Crystal, System, Theory, Remark, Photon energy of the 5th of 5 absorption maxima at the oxygen K edge [eV]
amorphous InGaZnO4 of low density (4.75 g/cm³), "O atom (neighbours Ga at 1.84 Å (which has 4 O), Zn at 1.94 Å (4 O), In at 2.14 Å (5 O)), defect-free, quenched sample 1, 1 eV broadening, energy scale calibrated to ZnO's measured peak", r2SCAN with half a core hole, such values missed their lab check; a learned potential made the glass, 546.0